Calculated properties

Calculations on a Ga atom (neighbours O at 1.83, 1.83, 1.87 and 1.94 Å; nearest metal In at 3.20 Å) in amorphous In-Ga-O with In:Ga = 2:1 (quenched sample no. 7, free of defects) with r²SCAN (remark: not checked against measurements; a learned potential made the glass) yield a Ga 1s BE shift (initial state only) vs. mean Ga BE of the defect-free film of 0.04 eV.

Calculations on a Ga atom (bonded to 5 O; 3.22 Å from the defect) at an O vacancy with one H 2.7 Å away (charge -1; as H on metal; the missing O was bonded to 2 In and 1 Ga; the metals nearest to the vacant site are In at 1.5 Å, Ga at 1.7 Å, In at 2.9 Å, Zn at 3.2 Å and In at 3.3 Å) in a-In–Ga–Zn–O with cation ratio In:Ga:Zn = 3:1:1 with r²SCAN (remark: not checked against measurements; a learned potential made the glass; metals trap two of the electrons, and in HSE06 such forms are almost never as stable as charge +1; includes a lasting rearrangement of the glass; without the cell's charged background, about 0.2 eV higher per unit of positive charge; with the core hole its sign may differ) yield a Ga 1s BE shift (initial state only) vs. mean Ga BE of the defect-free film of -0.01 eV and an initial-state chemical shift of the Ga 1s XPS binding energy from the same atom's defect-free value of 0.10 eV.

With r²SCAN, we obtain for a Ga atom (bonded to 5 O; 3.87 Å from the defect) at an O vacancy with one H 2.5 Å away (charge -1; as H on metal; the missing O was bonded to 2 In and 2 Zn; the metals nearest to the vacant site are In at 1.7 Å, Zn at 1.8 Å, In at 2.1 Å, Zn at 2.3 Å and Ga at 3.4 Å) in low-density a-InGaZnO4 (ρ = 5.24 g/cm³) (remark: not checked against measurements; a learned potential made the glass; it may ionize in a larger cell; metals trap two of the electrons, and in HSE06 such forms are almost never as stable as charge +1; without the cell's charged background, about 0.2 eV higher per unit of positive charge; with the core hole its sign may differ) a Ga 1s BE shift (initial state only) vs. mean Ga BE of the defect-free film of -0.15 eV and an initial-state chemical shift of the Ga 1s XPS binding energy from the same atom's defect-free value of -0.03 eV.

With r²SCAN, we obtain for a Ga atom (bonded to 6 O; 3.94 Å from the defect) at interstitial H (charge -1; as H on metal; nearest metals Ga at 1.7 Å, Ga at 1.8 Å, Ga at 2.6 Å, Ga at 2.9 Å and Ga at 3.2 Å) in amorphous form of Ga2O3 (remark: not checked against measurements; a learned potential made the glass; usually not the lowest form at this charge; without the cell's charged background, about 0.2 eV higher per unit of positive charge; with the core hole its sign may differ) a Ga 1s BE shift (initial state only) vs. mean Ga BE of the defect-free film of -0.15 eV and an initial-state chemical shift of the Ga 1s XPS binding energy from the same atom's defect-free value of -0.25 eV.

Calculations on a Ga atom (bonded to 4 O; 3.82 Å from the defect) at an O vacancy holding one H (charge -1; as H on metal; the missing O was bonded to 1 Ga and 2 Zn; nearest metals Zn at 1.6 Å, Ga at 1.6 Å, Zn at 2.6 Å, Zn at 2.7 Å and Zn at 3.4 Å) in a-In–Ga–Zn–O with cation ratio In:Ga:Zn = 2:1:1 with r²SCAN (remark: not checked against measurements; a learned potential made the glass; it may ionize in a larger cell; metals trap two of the electrons, and in HSE06 such forms are almost never as stable as charge +1; without the cell's charged background, about 0.2 eV higher per unit of positive charge; with the core hole its sign may differ) yield a Ga 1s BE shift (initial state only) vs. mean Ga BE of the defect-free film of -0.27 eV and an initial-state chemical shift of the Ga 1s XPS binding energy from the same atom's defect-free value of -0.11 eV.

Calculations on a Ga atom (bonded to 4 O; 2.91 Å from the defect) at an O vacancy with one H 3.0 Å away (charge -1; as H on metal; the missing O was bonded to 2 Ga and 2 Zn; the metals nearest to the vacant site are Ga at 1.1 Å, Ga at 1.7 Å, Zn at 2.5 Å, Ga at 3.2 Å and Zn at 3.4 Å) in amorphous Ga-Zn-O with Ga:Zn = 2:1 with r²SCAN (remark: not checked against measurements; a learned potential made the glass; metals trap two of the electrons; includes a lasting rearrangement of the glass; without the cell's charged background, about 0.2 eV higher per unit of positive charge; with the core hole its sign may differ) yield a Ga 1s BE shift (initial state only) vs. mean Ga BE of the defect-free film of 0.14 eV and an initial-state chemical shift of the Ga 1s XPS binding energy from the same atom's defect-free value of -0.11 eV.

Calculations on a Ga atom (bonded to 4 O; 3.23 Å from the defect) at interstitial H (charge -1; as H on metal; nearest metals Ga at 1.6 Å, Zn at 1.8 Å, Ga at 2.9 Å, Ga at 3.2 Å and In at 3.4 Å) in a-In–Ga–Zn–O with cation ratio In:Ga:Zn = 3:2:1 with r²SCAN (remark: not checked against measurements; a learned potential made the glass; usually not the lowest form at this charge; without the cell's charged background, about 0.2 eV higher per unit of positive charge; with the core hole its sign may differ) yield a Ga 1s BE shift (initial state only) vs. mean Ga BE of the defect-free film of -0.01 eV and an initial-state chemical shift of the Ga 1s XPS binding energy from the same atom's defect-free value of -0.03 eV.

With r²SCAN, we obtain for a Ga atom (bonded to 4 O; 3.17 Å from the defect) at interstitial H (charge -1; as a hydroxyl; nearest metals Ga at 2.3 Å, In at 2.7 Å, In at 2.8 Å, In at 3.1 Å and Ga at 3.2 Å) in amorphous In-Ga-Zn oxide (In:Ga:Zn = 2:3:1) (remark: not checked against measurements; a learned potential made the glass; it may ionize in a larger cell; metals trap two of the electrons, and in HSE06 such forms are almost never as stable as charge +1; without the cell's charged background, about 0.2 eV higher per unit of positive charge; with the core hole its sign may differ) a Ga 1s BE shift (initial state only) vs. mean Ga BE of the defect-free film of 0.29 eV and an initial-state chemical shift of the Ga 1s XPS binding energy from the same atom's defect-free value of 0.10 eV.

Calculations on a Ga atom (bonded to 4 O; 3.88 Å from the defect) at an O vacancy (charge 0; the missing O was bonded to 3 Ga; nearest metals Ga at 1.5 Å, Ga at 1.5 Å, Ga at 3.4 Å, Ga at 3.7 Å and Ga at 3.7 Å) in amorphous In-Ga oxide (In:Ga = 1:5) with r²SCAN (remark: not checked against measurements; a learned potential made the glass; includes a lasting rearrangement of the glass; with the core hole its sign may differ) yield a Ga 1s BE shift (initial state only) vs. mean Ga BE of the defect-free film of -0.22 eV and an initial-state chemical shift of the Ga 1s XPS binding energy from the same atom's defect-free value of -0.31 eV.

Calculations on a Ga atom (bonded to 4 O; 2.45 Å from the defect) at interstitial H (charge +1; as a hydroxyl; nearest metals Ga at 2.4 Å, Ga at 2.5 Å, In at 2.6 Å, Ga at 2.7 Å and In at 3.0 Å) in a-In–Ga–Zn–O with cation ratio In:Ga:Zn = 1:2:1 with r²SCAN (remark: not checked against measurements; a learned potential made the glass; without the cell's charged background, about 0.2 eV higher per unit of positive charge; with the core hole its sign may differ) yield a Ga 1s BE shift (initial state only) vs. mean Ga BE of the defect-free film of 0.29 eV and an initial-state chemical shift of the Ga 1s XPS binding energy from the same atom's defect-free value of 0.24 eV.

With r²SCAN, we obtain for a Ga atom (bonded to 4 O; 3.93 Å from the defect) at an O vacancy (charge 0; the missing O was bonded to 2 In, 1 Ga and 1 Zn; nearest metals Zn at 1.7 Å, Ga at 2.0 Å, In at 2.4 Å, In at 2.6 Å and Ga at 3.2 Å) in a-In–Ga–Zn–O with cation ratio In:Ga:Zn = 4:1:1 (remark: not checked against measurements; a learned potential made the glass; with the core hole its sign may differ) a Ga 1s BE shift (initial state only) vs. mean Ga BE of the defect-free film of 0.21 eV and an initial-state chemical shift of the Ga 1s XPS binding energy from the same atom's defect-free value of 0.15 eV.

With r²SCAN, we obtain for a Ga atom (bonded to 4 O; 2.86 Å from the defect) at an O vacancy with one H 3.9 Å away (charge +1; as H on metal; the missing O was bonded to 3 Ga; the metals nearest to the vacant site are Ga at 1.8 Å, Ga at 2.1 Å, Ga at 2.4 Å, Ga at 2.9 Å and Ga at 3.2 Å) in amorphous Ga-Zn oxide (Ga:Zn = 5:1) (remark: not checked against measurements; a learned potential made the glass; without the cell's charged background, about 0.2 eV higher per unit of positive charge; with the core hole its sign may differ) a Ga 1s BE shift (initial state only) vs. mean Ga BE of the defect-free film of 0.52 eV and an initial-state chemical shift of the Ga 1s XPS binding energy from the same atom's defect-free value of 0.34 eV.

Calculations on a Ga atom (bonded to 4 O; 3.29 Å from the defect) at an O vacancy (charge 0; the missing O was bonded to 2 In and 2 Ga; nearest metals In at 1.8 Å, Ga at 2.1 Å, Ga at 2.1 Å, In at 2.6 Å and Ga at 3.3 Å) in amorphous In-Ga-O with In:Ga = 1:2 with r²SCAN (remark: not checked against measurements; a learned potential made the glass; with the core hole its sign may differ) yield a Ga 1s BE shift (initial state only) vs. mean Ga BE of the defect-free film of 0.00 eV and an initial-state chemical shift of the Ga 1s XPS binding energy from the same atom's defect-free value of 0.21 eV.

Calculations on a Ga atom (bonded to 5 O; 3.46 Å from the defect) at interstitial H (charge -1; as a hydroxyl; nearest metals Zn at 2.6 Å, In at 2.8 Å, Ga at 2.8 Å, In at 2.8 Å and Zn at 2.9 Å) in a-In–Ga–Zn–O with cation ratio In:Ga:Zn = 3:1:2 with r²SCAN (remark: not checked against measurements; a learned potential made the glass; it may ionize in a larger cell; metals trap two of the electrons, and in HSE06 such forms are almost never as stable as charge +1; without the cell's charged background, about 0.2 eV higher per unit of positive charge; with the core hole its sign may differ) yield a Ga 1s BE shift (initial state only) vs. mean Ga BE of the defect-free film of -0.23 eV and an initial-state chemical shift of the Ga 1s XPS binding energy from the same atom's defect-free value of 0.07 eV.

Calculations on a Ga atom (bonded to 5 O; 2.71 Å from the defect) at interstitial H (charge -1; as a hydroxyl; nearest metals Ga at 2.4 Å, Ga at 2.7 Å, Ga at 2.7 Å, In at 2.7 Å and In at 2.8 Å) in a-In–Ga–Zn–O with cation ratio In:Ga:Zn = 1:3:2 with r²SCAN (remark: not checked against measurements; a learned potential made the glass; metals trap two of the electrons, and in HSE06 such forms are almost never as stable as charge +1; without the cell's charged background, about 0.2 eV higher per unit of positive charge; with the core hole its sign may differ) yield a Ga 1s BE shift (initial state only) vs. mean Ga BE of the defect-free film of 0.15 eV and an initial-state chemical shift of the Ga 1s XPS binding energy from the same atom's defect-free value of 0.15 eV.

With r²SCAN, we obtain for a Ga atom (bonded to 4 O; 3.84 Å from the defect) at interstitial H (charge -1; as H on metal; nearest metals Zn at 1.6 Å, Zn at 1.8 Å, Ga at 2.9 Å, Zn at 3.2 Å and Zn at 3.3 Å) in amorphous Ga-Zn-O with Ga:Zn = 1:1 (remark: not checked against measurements; a learned potential made the glass; usually not the lowest form at this charge; without the cell's charged background, about 0.2 eV higher per unit of positive charge; with the core hole its sign may differ) a Ga 1s BE shift (initial state only) vs. mean Ga BE of the defect-free film of -0.27 eV and an initial-state chemical shift of the Ga 1s XPS binding energy from the same atom's defect-free value of -0.33 eV.

With r²SCAN, we obtain for a Ga atom (neighbours O at 1.81, 1.84, 1.84 and 1.89 Å; nearest metal Zn at 2.74 Å) in amorphous Ga-Zn oxide (Ga:Zn = 1:2) (defect-free, quenched sample 4) (remark: not checked against measurements; a learned potential made the glass) a Ga 1s BE shift (initial state only) vs. mean Ga BE of the defect-free film of -0.13 eV.

With r²SCAN, we obtain for a Ga atom (bonded to 5 O; 2.55 Å from the defect) at interstitial H (charge +1; as a hydroxyl; nearest metals Ga at 2.3 Å, Zn at 2.3 Å, Ga at 2.4 Å, Ga at 2.5 Å and In at 2.8 Å) in a-In–Ga–Zn–O with cation ratio In:Ga:Zn = 1:4:1 (remark: not checked against measurements; a learned potential made the glass; without the cell's charged background, about 0.2 eV higher per unit of positive charge; with the core hole its sign may differ) a Ga 1s BE shift (initial state only) vs. mean Ga BE of the defect-free film of 0.21 eV and an initial-state chemical shift of the Ga 1s XPS binding energy from the same atom's defect-free value of 0.19 eV.

With r²SCAN, we obtain for a Ga atom (bonded to 4 O; 2.67 Å from the defect) at interstitial H (charge -1; as a hydroxyl; nearest metals In at 2.6 Å, Ga at 2.7 Å, In at 2.8 Å, Ga at 2.8 Å and In at 2.8 Å) in a-In–Ga–Zn–O with cation ratio In:Ga:Zn = 2:2:1 (remark: not checked against measurements; a learned potential made the glass; metals trap two of the electrons, and in HSE06 such forms are almost never as stable as charge +1; includes a lasting rearrangement of the glass; without the cell's charged background, about 0.2 eV higher per unit of positive charge; with the core hole its sign may differ) a Ga 1s BE shift (initial state only) vs. mean Ga BE of the defect-free film of -0.11 eV and an initial-state chemical shift of the Ga 1s XPS binding energy from the same atom's defect-free value of 0.11 eV.

With r²SCAN, we obtain for a Ga atom (bonded to 4 O; 2.65 Å from the defect) at an O vacancy holding one H (charge +1; as H on metal; the missing O was bonded to 2 In and 2 Zn; nearest metals Zn at 1.9 Å, Zn at 2.0 Å, In at 2.2 Å, In at 2.4 Å and Ga at 3.3 Å) in amorphous In-Ga-Zn oxide (In:Ga:Zn = 5:1:3) (remark: not checked against measurements; a learned potential made the glass; without the cell's charged background, about 0.2 eV higher per unit of positive charge; with the core hole its sign may differ) a Ga 1s BE shift (initial state only) vs. mean Ga BE of the defect-free film of 0.05 eV and an initial-state chemical shift of the Ga 1s XPS binding energy from the same atom's defect-free value of 0.10 eV.

Calculations on a Ga atom (bonded to 4 O; 3.90 Å from the defect) at an O vacancy (charge 0; the missing O was bonded to 1 Ga and 3 Zn; nearest metals Zn at 1.5 Å, Ga at 2.2 Å, Zn at 2.4 Å, Zn at 2.6 Å and Ga at 3.1 Å) in a-In–Ga–Zn–O with cation ratio In:Ga:Zn = 1:3:6 with r²SCAN (remark: not checked against measurements; a learned potential made the glass; it may ionize in a larger cell; with the core hole its sign may differ) yield a Ga 1s BE shift (initial state only) vs. mean Ga BE of the defect-free film of 0.00 eV and an initial-state chemical shift of the Ga 1s XPS binding energy from the same atom's defect-free value of -0.04 eV.

Calculations on a Ga atom (bonded to 4 O; 2.91 Å from the defect) at an O vacancy (charge +2; the missing O was bonded to 2 Ga and 1 Zn; nearest metals Zn at 2.6 Å, Ga at 2.9 Å, Ga at 3.0 Å, Zn at 3.1 Å and Zn at 3.2 Å) in a-In–Ga–Zn–O with cation ratio In:Ga:Zn = 1:1:2 with r²SCAN (remark: not checked against measurements; a learned potential made the glass; includes a lasting rearrangement of the glass; without the cell's charged background, about 0.2 eV higher per unit of positive charge; with the core hole its sign may differ) yield a Ga 1s BE shift (initial state only) vs. mean Ga BE of the defect-free film of 0.67 eV and an initial-state chemical shift of the Ga 1s XPS binding energy from the same atom's defect-free value of 0.66 eV.

With r²SCAN, we obtain for a Ga atom (bonded to 5 O; 3.59 Å from the defect) at an O vacancy (charge 0; the missing O was bonded to 2 In and 2 Ga; nearest metals Ga at 1.3 Å, In at 1.9 Å, In at 2.2 Å, Ga at 2.6 Å and Ga at 3.6 Å) in amorphous In-Ga-O with In:Ga = 1:1 (remark: not checked against measurements; a learned potential made the glass; with the core hole its sign may differ) a Ga 1s BE shift (initial state only) vs. mean Ga BE of the defect-free film of -0.41 eV and an initial-state chemical shift of the Ga 1s XPS binding energy from the same atom's defect-free value of 0.01 eV.

Calculations on a Ga atom (with a share of the trapped electrons; neighbours O at 1.90, 1.91 and 1.98 Å; nearest metal Ga at 2.70 Å; 3.89 Å from the defect) at interstitial H (charge -1; as a hydroxyl; nearest metals In at 2.6 Å, In at 2.6 Å, In at 2.7 Å, In at 2.7 Å and In at 3.1 Å) in amorphous In-Ga-O with In:Ga = 3:1 with r²SCAN (remark: not checked against measurements; a learned potential made the glass; metals trap two of the electrons, and in HSE06 such forms are almost never as stable as charge +1; includes a lasting rearrangement of the glass; without the cell's charged background, about 0.2 eV higher per unit of positive charge; with the core hole its sign may differ) yield a Ga 1s BE shift (initial state only) vs. mean Ga BE of the defect-free film of 0.31 eV and an initial-state chemical shift of the Ga 1s XPS binding energy from the same atom's defect-free value of 0.44 eV.